Simulation summary

Q: What does r²SCAN give for Cu2Au6Al (C2/m)?
A: The nearest neighbours (Au–Al) is 2.60 Å and the nearest neighbours (Cu–Au) is 2.68 Å.

Q: What does r2SCAN+rVV10 give for U2HfSe6 (C2/m)?
A: The nearest neighbours (Hf–Se) is 2.66 Å and the nearest neighbours (U–Se) is 2.82 Å.

Q: What does r²SCAN give for intermetallic Pd₅Bi₆ (Immm, #71)?
A: The nearest neighbours (Pd–Bi) is 2.87 Å.

Task: estimate the r²SCAN result for Ti4Cr3Mn5 (Amm2).
Answer: nearest neighbours (Cr–Mn) 2.37 Å, nearest neighbours (Mn–Mn) 2.37 Å and nearest neighbours (Ti–Mn) 2.81 Å